Simulation summary

Calculations on rhombohedral ordered K₀.₅Na₀.₅Se₃At (space group #146) with DFT-HSE06 yield a minimum optical phonon frequency ω_min at the Γ point (imaginary modes negative) of -29.39 1/cm.